Computed values

Calculations on the Y4GaSe3(010) surface (Cmcm, no. 63) with r2SCAN yield a workfunction of 2.74 eV.
With r2SCAN+rVV10 with independent particles and HSE06's gap, at long wavelengths, we obtain for CdSc2S4 thiospinel an IPA birefringence Δn(0) in the static limit of 0.000 and an independent-particle refractive index in the long-wavelength limit of 2.50.
With r2SCAN, we obtain for NiBeP (Pnma, no. 62) a mass density of 4.72 g cm⁻³, a ΔE vs. competing phases of 286 meV per atom, an atomisation energy per atom of 4.11 eV atom⁻¹ and a DOS at E_F of 0.59 per eV per atom.
With r2SCAN, we obtain for Zr7TaN8 (P-6m2, no. 187) a calculated electronic band gap of 0.00 eV.